At the GGA-PBE level, substitutional In on the Au site (site 2 of 2) in Au₃Ag₃Sn₂ (space group Amm2, orthorhombic) (1 of 12 replaced) (remark: doubtful) shows a D(E) averaged from about 0.4 eV below to about 0.4 eV above E_F of 0.327 states/eV per atom.
At the GGA-PBEsol level, Zr4Nb2CN5 (space group P3m1) (far pair) shows a D(E) averaged from about 0.4 eV below to about 0.4 eV above E_F of 0.320 states/eV per atom.